First-principles data

trigonal ZrSn₃S₇Te [P3m1, no. 156], on the lattice of TiSn3S7Te
functional: HSE06
electronic density of states near the Fermi level (within about 0.4 eV): 0.134 states/eV per atom